Calculations on wurtzite ZnO (No. 186) (uniaxial [11$\bar{2}$0] strain of -0.75%) with PBE+D3 yield a lowest zone-centre optic mode frequency (negative when imaginary) of 110.6 1/cm.